hexagonal Ta₂Nb₂VN₅ (space group P6̄m2)
functional: SOGGA
density of states within about 0.4 eV of the Fermi energy: 0.151 states/eV per atom

hexagonal MoSi₂C₃ (space group P6₃mc), neutral C vacancy (VC) (next to 4 Si), 48-atom simulation cell
functional: r²SCAN
density of states within about 0.4 eV of the Fermi energy: 0.317 states/eV per atom

trigonal FeAl₆Ge₂ (space group P31m), Pb incorporated on the Ge sublattice (PbGe), substituted fraction x = 1/12
functional: HSE
remark: doubtful: the cells may differ in a second way, such as a distortion that only some of them made, so their differences needn't come from the stated change
density of states within about 0.4 eV of the Fermi energy: 0.192 states/eV per atom

Ag2CuSnSe4 (space group I-4), Co substituting for Cu, 1 in 4
functional: r²SCAN
density of states within about 0.4 eV of the Fermi energy: 0.473 states/eV per atom
near-E_F spin polarization: 2.62 %
total spin moment per cell: 2.907 μB
maximum spin magnetic moment on a single atom: 2.339 μB

Ti₂GaN MAX phase
functional: r2SCAN+rVV10+SOC
density of states within about 0.4 eV of the Fermi energy: 0.407 states/eV per atom

Pd8AuSn6 (space group R-3), Zn substituting for Pd (12-fold site), 1 in 16
functional: MS1
density of states within about 0.4 eV of the Fermi energy: 0.339 states/eV per atom

Ga4N3As (space group Cm), Mg substituting for Ga (next to 3 N), 1 in 16
functional: r²SCAN
density of states within about 0.4 eV of the Fermi energy: 0.056 states/eV per atom

perovskite LaNiO₃ (space group R3̄c)
functional: HISS
density of states within about 0.4 eV of the Fermi energy: 0.197 states/eV per atom

monoclinic VPt₃ (space group P2₁/m)
functional: MGGAC
density of states within about 0.4 eV of the Fermi energy: 0.803 states/eV per atom

monoclinic Zr₆C₅ (space group C2/m)
functional: r2SCAN+SOC
density of states within about 0.4 eV of the Fermi energy: 0.255 states/eV per atom

tetragonal PdGa₄Al (space group I4/mcm)
functional: r2SCAN+rVV10
remark: doubtful
density of states within about 0.4 eV of the Fermi energy: 0.235 states/eV per atom

trigonal Si₅C₃ (space group P3m1), neutral antisite Si on the C sublattice (SiC) (site 2 of 3), 32-atom simulation cell
functional: r2SCAN+rVV10
density of states within about 0.4 eV of the Fermi energy: 0.129 states/eV per atom